{"formula": "hydroxylated α-cristobalite SiO₂(101) (single silanols, 4.9 OH/nm²)", "case": "band of the Hf-O stretch of O bonded to Ga and Hf (mixed with the Ga-O stretch of O bonded to Ga and Hf; one mode per cell) at the reacting site after the step Ga-O-H* + HfCl4 → Ga-O-HfCl3* + HCl (earlier: GaMe3 binds at O-H and loses Me as CH4, then H2O replaces the grafted group's Me with OH, releasing CH4 (twice)), cell area 1.6 nm²", "xc": "r2SCAN+rVV10", "remark": "such values missed their lab check in r2SCAN+rVV10; the product may have lower forms", "wave number (harmonic) [cm-1]": 928, "harmonic frequency with H replaced by D [cm-1]": 931}
{"formula": "chromium at the coincidence-lattice interface between Mo(110) and the Si-terminated (111) face of cubic 3C-SiC", "case": "A = 0.84 nm² per solute, coincidence lattice of 6:5 surface meshes, azimuthal rotation 19.5°, SiC strained by 2.3% and 0.2%", "xc": "RPBE", "remark": "the same calculation in r2SCAN missed its lab check; an idealized interface, with no sites tried inside the SiC; includes a transfer of charge that parted faces wouldn't have", "Rice-Wang strengthening energy per solute atom (positive = strengthening, negative = embrittling), solute remaining on the SiC surface [eV]": -0.28}